Calculated properties

Formula, Symmetry, Case, Method, Remark, Result, lab value
epsilon-Cu₃Sn, Pmmn, +4.5% shear strain between [010] and [100], optPBE-vdW, -, density of electronic states g(E) within roughly 0.2 eV on either side of the Fermi level 0.275 states/eV per atom; E_strain 4.960 meV atom⁻¹; shear stress σs 2.274 GPa, -
Pb2SnNb3O9, Cmmm, +1.12% shear strain between [100] and [001], r2SCAN, -, density of electronic states g(E) within roughly 0.4 eV on either side of the Fermi level 0.364 states/eV per atom; E_strain 0.084 meV atom⁻¹; shear stress σs 0.211 GPa, -
Cs2InCrBr6, Fm-3m, -, HSE06, not the ground state, theoretical Eg 1.66 eV, -
Ni₂AgCu₃, P4/mmm, -, r2SCAN, -, B0 163 GPa, -
FePt₂, I4₁/amd, no spin, PBEsol, -, volume 13.4 Å^3/atom, -
AgHg₂GaTe₄, I4̄2m, "-2.25% biaxial strain in the (001) plane, other dimensions held", r2SCAN, -, "E_strain 10.30 meV atom⁻¹; average in-plane normal stress (+ tensile, − compressive) -2.309 GPa", -
Sr₂FePbO₆, I4/m, -, CHGNet 0.3.0 (machine-learned potential), not the ground state, lowest ω_opt(Γ) (< 0 if imaginary) -82.31 cm^-1, -
Ga₂Te₃, P6₁, -, HSE06, -, ρ 5.381 g/cm³; mean NN distance 2.601 Å; lattice constant a 7.344 Å; lattice parameter c 20.70 Å; mean distance between the Te site and its first-shell neighbors 2.646 Å, "Ga2Te3 (sphalerite, F-43m): density = 5.75 g/cm³"
ordered In₀.₁₂₅Ga₀.₃₇₅Al₀.₅N, R3m, -, MACE-MPA-0+D3(BJ) (machine-learned potential), -, volume 11.4 Å^3/atom, -
Pt₂Ag₃, I4/mmm, -, PBEsol, -, B0 175 GPa, -
MoVS3Se, Pm, on the lattice of HfVS3Se, r2SCAN+rVV10, -, density of electronic states g(E) within roughly 0.2 eV on either side of the Fermi level 0.597 states/eV per atom, -
TaMoRuIr₅, Pmm2, -, r2SCAN, -, density of electronic states g(E) within roughly 0.2 eV on either side of the Fermi level 0.438 states/eV per atom, -